Calculated properties

VMn2GaO6 (R3), +1.6% biaxial strain in the (0001) plane by LDA → density of states within about 0.2 eV of the Fermi level 0.382 states/eV per atom, spin polarisation near the Fermi level 95.45 %, largest spin moment on one atom 4.047 μB
LiZrIrSi (F-43m) by PBEsol (remark: without LO-TO splitting) → highest zone-center phonon frequency 420 cm-1
orthorhombic BiMoN<sub>3</sub> (Ama2) by HSE06 → calculated band gap 1.32 eV
cubic PbSrInSbO<sub>6</sub> (F-43m) by HSE06 (remark: doubtful) → hole mass (harmonic mean over directions) 1.231 m_e
hexagonal Ni<sub>3</sub>In<sub>2</sub>Bi (P6/mmm), +0.75% (0001) biaxial strain by LDA (VWN) → density of states within about 0.2 eV of the Fermi level 0.732 states/eV per atom
trigonal Zr<sub>4</sub>Si<sub>2</sub>CN (P-3m1) by LDA → density of states within about 0.2 eV of the Fermi level 0.353 states/eV per atom
tetragonal CrCu<sub>2</sub> (I4/mmm) by HSE06 (remark: not the ground state; doubtful) → density of states within about 0.2 eV of the Fermi level 0.522 states/eV per atom, mean Fermi velocity 4.527 10⁵ m/s
triclinic C<sub>18</sub>H<sub>18</sub>Br<sub>2</sub>N<sub>2</sub>O<sub>2</sub> (P-1) by rVV10 (remark: without LO-TO splitting) → highest zone-center phonon frequency 3306 cm-1
W2AlInS8 (Cm) by PBEsol → formation energy -0.60 eV/atom
tetragonal MgZrIrCo (P4<sub>2</sub>/mmc) by r2SCAN → density of states within about 0.4 eV of the Fermi level 0.345 states/eV per atom
MgTaCo2 (Fm-3m) by LDA → density of states within about 0.2 eV of the Fermi level 0.955 states/eV per atom, mean Fermi velocity 2.664 10⁵ m/s, largest spin moment on one atom 0.001 μB
GdPdAl (P-62m) by LDA+U → net magnetic moment 2.43 μB/atom